DFT results

According to r2SCAN, NiZn2 (Pnma) has a shortest Ni–Zn bond length of 2.48 Å.